Formula  Symmetry  Case  Functional  Remark  Result
Ba3NbO8Ta  R3m, No. 160  -  HSE06+BSE  -  ground-state direct-exciton binding energy 1.174 eV; optical gap (lowest bright exciton) 5.069 eV; index of refraction n at a wavelength of 589 nm accounting for electron-hole attraction 1.984
CsSrCO3F  P-6m2  -  HSE06+BSE  -  ground-state direct-exciton binding energy 1.929 eV; index of refraction n at a wavelength of 589 nm accounting for electron-hole attraction 1.671
Br2FLa  P63/mmc, No. 194  uniaxial [11-20] strain of +1.5%  HSE06+BSE  doubtful  ground-state direct-exciton binding energy 1.044 eV; optical gap (lowest bright exciton) 4.146 eV; index of refraction n at a wavelength of 589 nm accounting for electron-hole attraction 1.979
ClCsLi2Te  I4mm, No. 107  -  HSE06+BSE  -  ground-state direct-exciton binding energy 0.704 eV; index of refraction n at a wavelength of 589 nm accounting for electron-hole attraction 2.183
F3Li2Rb  I4/mmm, No. 139  -  G0W0+BSE  -  ground-state direct-exciton binding energy 1.601 eV; optical gap (lowest bright exciton) 10.50 eV; index of refraction n at a wavelength of 589 nm accounting for electron-hole attraction 1.457
La2O5SrZn  I4/mcm, No. 140  -  HSE06+BSE  doubtful  ground-state direct-exciton binding energy 0.441 eV; index of refraction n at a wavelength of 589 nm accounting for electron-hole attraction 2.126
AlH5Rb2  P4/mmm, No. 123  -  G0W0+BSE  -  ground-state direct-exciton binding energy 0.883 eV; index of refraction n at a wavelength of 589 nm accounting for electron-hole attraction 1.749
O3Sr  Aea2, No. 41  -  HSE06+BSE  -  ground-state direct-exciton binding energy 2.543 eV
LiRbS  F-43m, No. 216  -  HSE06+BSE  -  ground-state direct-exciton binding energy 0.607 eV; optical gap (lowest bright exciton) 2.885 eV; index of refraction n at a wavelength of 589 nm accounting for electron-hole attraction 2.339
Al3GaO12Y4  P-1, No. 2  -  HSE06+BSE  -  ground-state direct-exciton binding energy 0.752 eV; optical gap (lowest bright exciton) 6.710 eV; index of refraction n at a wavelength of 589 nm accounting for electron-hole attraction 1.988
BiF6K2Rb  R3, No. 146  +2% isotropic strain within the (11-20) plane  HSE06+BSE  -  ground-state direct-exciton binding energy 2.080 eV; optical gap (lowest bright exciton) 4.192 eV; index of refraction n at a wavelength of 589 nm accounting for electron-hole attraction 1.609
SrCaCdI6  P312  -  HSE06+BSE  -  ground-state direct-exciton binding energy 0.597 eV; optical gap (lowest bright exciton) 2.954 eV; index of refraction n at a wavelength of 589 nm accounting for electron-hole attraction 2.198